DFT results

Calculations on the Gaᵢ–Cd_Ga center in hexagonal gallium(III) nitride (charge +1, spin 1/2, about Cs symmetry, nucleus: Cd with 3 N at 2.05 to 2.21 Å and 1 Ga at 2.43 Å, part of the defect, 2.43 Å from the atom with the most spin) with DFT-HSE06 (remark: this charge is never the stable one; the isotropic part lacks core polarization) yield an isotropic hyperfine parameter a(¹¹¹Cd) of 22.3 MHz and an axial part (A∥ − a_iso)/2 of the cadmium-111 hyperfine interaction of -13.4 MHz.